compound  symmetry  theory  ΔE_f [eV per atom]
Ta3B2  P4/mbm  r2SCAN meta-GGA  -0.74